{"compound": "tetragonal SrRuIrSi2", "space_group": "I-4m2, no. 119", "system": "Ag(Ru), site fraction 1/5", "method": "r2SCAN", "density of states within about 0.4 eV of the Fermi level [states/eV per atom]": 0.348}